Calculated properties

crystal & system & theory & remark & areal density of contacts from the film's Mg to the electrode's Ir [per nm²] & shortest length of contacts from the film's Mg to the electrode's Ir [Å] & mean length of contacts from the film's Mg to the electrode's Ir [Å] \\
\hline
(0001)-oriented wurtzite Zn$_{0.67}$Mg$_{0.33}$O between shorted (111)-oriented iridium electrodes & 8 cation planes thick, ordered alloy with zigzag chains of the rarer cation, fcc Ir strained to fit the film, abrupt single-domain model, at the interface that the polarization points away from & r2SCAN+rVV10 & not checked against measurements & 11.0 & 3.16 & 3.16 \\